Simulation summary

Compound	Space group	Theory	Remark	Result
Zn2SiS4	I-42m	HSE06	-	strongest Raman line above 50 cm⁻¹ in HSE06 221 cm⁻¹; scattering efficiency of the strongest Raman line above 50 cm⁻¹ in HSE06 332.4 10⁻⁹ per cm and steradian; scattering efficiency of all the Raman lines above 50 cm⁻¹, longitudinal ones aside, in HSE06 593.9 10⁻⁹ per cm and steradian; share of the strongest Raman line in the spectrum's area, in HSE06 56 %; highest vibration at Γ, without the longitudinal shift, in HSE06 538 cm⁻¹
LiSr3Sn	Cmcm	r2SCAN+rVV10, from the optical spectrum	-	plasma energy of the free electrons 2.03 eV
NbPd6Au	P4/mmm	r2SCAN	-	computed band gap 0.00 eV
LiNi3O4	C2/m	HSE06	the magnetic order is undecided	net magnetic moment 0.00 μB/atom